Calculated properties

(111)-oriented Au surface, 9.4 Å thin film; GGA-PBEsol; mean distance to the nearest neighbour 2.891 Å; distance between the film's outermost nuclei 7.096 Å; shortest distance between two atoms 2.880 Å
monoclinic Bi1 Sb3 Se2 Te4 in Pm, sheet, 2 monolayers; PBE+D3(BJ); mean distance to the nearest neighbour 2.937 Å; height between the outermost atoms 17.17 Å; mean spacing of the layers 9.846 Å
WMoS2Te2 in Pm, sheet, 2 layers; PBE+D3(BJ); mean distance to the nearest neighbour 2.529 Å; height between the outermost atoms 9.930 Å; mean spacing of the layers 6.466 Å
(100)-oriented orthorhombic In5 P2 Sb3 surface in Imm2, 6.6 Å thin film; r²SCAN; mean distance to the nearest neighbour 2.637 Å; distance between the film's outermost nuclei 5.173 Å; shortest distance between two atoms 2.522 Å
(100)-oriented orthorhombic B1 Co1 surface in Pnma, 5.2 Å thin film; GGA-PBE; mean distance to the nearest neighbour 1.901 Å; distance between the film's outermost nuclei 4.055 Å; shortest distance between two atoms 1.803 Å
(110)-oriented cubic Ag1 Se1 surface in F4̄3m, 6.3 Å thin film; GGA-PBE; mean distance to the nearest neighbour 2.531 Å; distance between the film's outermost nuclei 4.577 Å; shortest distance between two atoms 2.512 Å
(001)-oriented FeB-type MnB surface in Pnma, 4.1 Å thin film; GGA-PBE (remark: doubtful); mean distance to the nearest neighbour 1.880 Å; distance between the film's outermost nuclei 2.952 Å; shortest distance between two atoms 1.656 Å
(110)-oriented tetragonal Nb1 P1 surface in I4₁md, 7.0 Å thin film; GGA-PBEsol; mean distance to the nearest neighbour 2.447 Å; distance between the film's outermost nuclei 5.952 Å; shortest distance between two atoms 2.376 Å